Calculated properties

## Zn at the (20-21)[1-210] symmetric tilt grain boundary in hcp Ru, dopant on Ru site, 1.39 dopant atoms/nm²
r2SCAN meta-GGA results
shortest Zn-Ru distance: 2.70 Å
Bader charge of the Zn solute: 0.33 e
expansion normal to the boundary, relative to the clean one: 0.01 Å